{"compound": "amorphous oxide with a metal composition of In:Ga:Zn = 2:3:1", "system": "Zn atom (neighbours O at 1.88, 1.91, 2.09 and 2.18 Å; nearest metal Ga at 2.90 Å; 5.64 Å from the defect) at an O vacancy with one H 6.0 Å away (charge 0; as H on metal; the missing O was bonded to 1 In and 2 Ga; the metals nearest to the vacant site are In at 2.0 Å, Zn at 2.2 Å, Ga at 2.5 Å, Ga at 3.0 Å and In at 3.1 Å)", "method": "DFT-r2SCAN", "remark": "a learned potential made the glass; this form is never the stable one in HSE06", "l = 0 component of the spin population in the atom's PAW augmentation sphere [electrons]": 0.007, "p-orbital spin population in the atom's PAW sphere [electrons]": 0.019, "d-projected spin population within the atomic PAW sphere [electrons]": 0.030}
{"compound": "amorphous InGaZnO4 of low density (4.75 g/cm³)", "system": "H atom (neighbours Ga at 1.57 Å (which has 3 O), In at 2.17 Å (5 O); nearest O at 2.54 and 2.72 Å) at an O vacancy with one H 3.6 Å away (charge 0; as H on metal; the missing O was bonded to 1 In, 2 Ga and 1 Zn; the metals nearest to the vacant site are Ga at 1.8 Å, Zn at 2.7 Å, Ga at 3.0 Å, Ga at 3.4 Å and Ga at 3.7 Å)", "method": "LAK on r2SCAN geometries", "remark": "a learned potential made the glass; this form is never the stable one in HSE06", "l = 0 component of the spin population in the atom's PAW augmentation sphere [electrons]": 0.002}
{"compound": "amorphous oxide with a metal composition of In:Ga:Zn = 1:3:6", "system": "Ga atom (neighbours O at 1.86, 1.89 and 1.91 Å; H at 2.09 Å; nearest metal Zn at 3.07 Å; 2.09 Å from the defect) with the most spin in its sphere at an O vacancy holding one H (charge 0; as H on metal; the missing O was bonded to 2 Ga and 2 Zn; nearest metals Ga at 1.8 Å, Ga at 2.1 Å, Zn at 2.5 Å, Zn at 2.9 Å and Zn at 2.9 Å)", "method": "LAK on r2SCAN geometries", "remark": "a learned potential made the glass; this form is never the stable one in HSE06", "l = 0 component of the spin population in the atom's PAW augmentation sphere [electrons]": 0.078, "p-orbital spin population in the atom's PAW sphere [electrons]": 0.079, "d-projected spin population within the atomic PAW sphere [electrons]": 0.006}
{"compound": "amorphous GaZnO_x (Ga/Zn = 2/1)", "system": "O atom (neighbours Ga at 1.86 Å (which has 4 O), Ga at 1.90 Å (4 O), Ga at 1.92 Å (2 O); 2.77 Å from the defect) at an O vacancy holding one H (charge 0; as H on metal; the missing O was bonded to 2 Ga and 1 Zn; nearest metals Zn at 1.7 Å, Ga at 2.1 Å, Ga at 2.5 Å, Ga at 3.0 Å and Ga at 3.2 Å)", "method": "DFT-r2SCAN", "remark": "a learned potential made the glass; it may ionize in a larger cell; this form is never the stable one in HSE06", "l = 0 component of the spin population in the atom's PAW augmentation sphere [electrons]": 0.007, "p-orbital spin population in the atom's PAW sphere [electrons]": 0.041}
{"compound": "amorphous GaZnO_x (Ga/Zn = 5/1)", "system": "O atom (neighbours Ga at 1.89 Å (which has 5 O), Ga at 1.91 Å (3 O), Ga at 2.03 Å (5 O), Zn at 2.38 Å (5 O); 2.5 Å from the defect) at an O vacancy with two H 2.3 and 2.4 Å away (charge +1; as H2; the missing O was bonded to 3 Ga; the metals nearest to the vacant site are Ga at 1.7 Å, Ga at 2.6 Å, Ga at 2.8 Å, Ga at 2.9 Å and Ga at 3.4 Å)", "method": "DFT-r2SCAN", "remark": "a learned potential made the glass; this form is never the stable one in HSE06", "l = 0 component of the spin population in the atom's PAW augmentation sphere [electrons]": 0.007, "p-orbital spin population in the atom's PAW sphere [electrons]": 0.049}
{"compound": "amorphous GaZnO_x (Ga/Zn = 1/5)", "system": "Zn atom (neighbours O at 1.82, 1.87 and 2.02 Å; nearest metal Ga at 2.86 Å; 2.08 Å from the defect) at an O vacancy with one H 2.4 Å away (charge 0; as H on metal; the missing O was bonded to 1 Ga and 3 Zn; the metals nearest to the vacant site are Ga at 1.7 Å, Zn at 2.1 Å, Zn at 2.1 Å, Zn at 2.5 Å and Ga at 3.2 Å)", "method": "LAK on r2SCAN geometries", "remark": "a learned potential made the glass; this form is never the stable one in HSE06", "l = 0 component of the spin population in the atom's PAW augmentation sphere [electrons]": -0.004, "p-orbital spin population in the atom's PAW sphere [electrons]": 0.008, "d-projected spin population within the atomic PAW sphere [electrons]": 0.015}